DFT results

LDA run on GaSH [P1, #1], As(S) (site 1 of 2), 1-in-8 replacement (remark: doubtful: the moment doesn't fit the electron count, so bands are partly filled on this k-mesh) finished: computed widest DOS gap near the Fermi level E_F = 1.434 eV, computed occupied-unoccupied gap = 0.000 eV
v2-sregTM run on Sn2AsTe(11-20) slab [R-3m, #166], slab thickness = 8.4 Å finished: computed bandgap energy = 0.00 eV
r2SCAN run on intermetallic SrPtZn [Pnma, #62], Ga(Pt), 1-in-8 replacement finished: a-axis lattice constant = 7.465 Å, unit-cell edge length b = 4.534 Å, c lattice constant = 7.796 Å, average distance from the dopant site to its 4 nearest neighbors = 2.731 Å, ΔV_atom/V_atom = 1.133 %
r2SCAN+D3(BJ) run on rhombohedral aluminum carbide [R-3m, #166], Rh(Al) (4-fold site), 1-in-28 replacement finished: energy of substitution = 4.12 eV
HSE06 run on intermetallic Fe5Ga3 [Cmmm, #65] finished: formation energy per atom = -0.14 eV atom⁻¹
N12 run on thallium metaphosphate (TlPO3) [P21/c, #14], (001) surface, slab thickness = 12.1 Å finished: computed bandgap energy = 4.21 eV
r2SCAN run on Ni2Mn3O8 [C2/m], Cu substituting for Ni, 1 in 8 finished: energy of substitution = 1.10 eV
HSE06 run on intermetallic BaSrZn2Sn2(11-20) slab [P-3m1, #164], slab thickness = 4.6 Å finished: IP = 3.33 eV
HSE06 run on Ba4SbTe2Br(100) slab [I4/mmm, #139], slab thickness = 3.4 Å finished: CBM depth below vacuum = 1.99 eV
PBEsol run on barium cobalt gold phosphide (BaCoAuP) [P4/nmm, #129], (100) surface, slab thickness = 5.7 Å finished: magnetic moment per atom = 0.00 μB/atom
optB86b-vdW run on intermetallic PdAl2 [Fm-3m, #225], Pt(Al), 1-in-32 replacement (remark: doubtful: it includes the strain energy of another functional's geometry) finished: energy of substitution = 0.59 eV
r2SCAN+D3(BJ)-ATM run on intermetallic HfGa2Al3 [P-4m2, #115] finished: average volume per atom = 17.5 Å^3/atom